Crystal; Space group; Functional; Remark; Formation energy [eV/atom]; measured
NbNi; P4/mmm, No. 123; r2SCAN; -; -0.13; NbNi (phase not stated): formation enthalpy = -0.234 eV/atom
ZrHfNbN₃; P3m1, No. 156; revTPSS; doubtful: it includes the strain energy of another functional's geometry; -1.57; -
Mg₃Ir₂Cu; Cmmm, No. 65; AM05; -; -0.17; -
Zr₂InN; R3m, No. 160; HSE06; -; -1.18; -
I₂BrF; C2/m, No. 12; TPSS; doubtful: it includes the strain energy of another functional's geometry; -0.48; -
TiTa₃; Cmcm, No. 63; PET-OMat-S (machine-learned potential); -; 0.05; -
LiSi₂P₃; Imm2, No. 44; HSE06; -; -0.36; -
RaCaSe₂; R3̄m, No. 166; PBEsol; -; -1.93; -
Cd2MgS2Te; P3m1; PET-OMat-S (machine-learned potential); -; -0.76; -
AuAlS₂; R3̄m, No. 166; PET-MAD-S 1.6 (machine-learned potential); -; -0.88; -
CaVPt₂Sn; I4̄m2, No. 119; PBEsol; -; -0.54; -
Cu₆Zn₂N; Fm3̄m, No. 225; PET-OMat-S (machine-learned potential); -; 0.13; -